Calculated properties

Task: estimate the DFT-PBE result for monoclinic Nb₂Ta₃C₅ (C2/m) (-1.2% biaxial strain in the (001) plane).
Answer: distance from carbon to the furthest atom in its first coordination sphere 2.262 Å and strain perpendicular to the (001) plane 0.675 %